First-principles data

## BaPd2Sb2 (P4/mmm), -2% biaxial strain in the (001) plane
CHGNet 0.3.0 (machine-learned potential) results
remark: without LO-TO splitting
maximum zone-center phonon frequency (no LO-TO splitting): 158 1/cm